When a C atom (bonded to H and 2 N; C-N 1.31 to 1.36 Å) of intact adsorbed 1,2,4-triazole on amorphous SiO2 with 4.1 F per nm² (coverage 0.69 per nm²) is calculated with r2SCAN ΔSCF on r2SCAN+rVV10 geometries (remark: not checked against measurements; one small patch, and a learned potential made the glass; the surface is metastable, as it has a lower form), the core-level C 1s binding-energy shift (relative to C bonded to H and 2 N in gaseous triazole, 1.32 and 1.36 Å from its heavy neighbours) is 1.05 eV, the initial-state part of the C 1s shift (relative to C bonded to H and 2 N in gaseous triazole, 1.32 and 1.36 Å from its heavy neighbours) is 1.84 eV and the final-state (screening) part of the C 1s shift (relative to C bonded to H and 2 N in gaseous triazole, 1.32 and 1.36 Å from its heavy neighbours) is -0.79 eV.